Calculated properties

At the r²SCAN+rVV10 level, the ligand transfer F* + BBr3 → Br* + BFBr2, which hands Br to a top Zr atom (originally bonded to 6 F) on β-ZrF4 (-111) surface (1.80 nm² cell) shows a length of the new Br-Zr bond in the product of 2.48 Å.